Simulation summary

compound & space group & method & lowest zone-center optical phonon frequency (negative if imaginary) [cm⁻¹] \\
\hline
Hf$_4$N$_4$V & I4/m, tetragonal & DFT (PBEsol) & 132.2 \\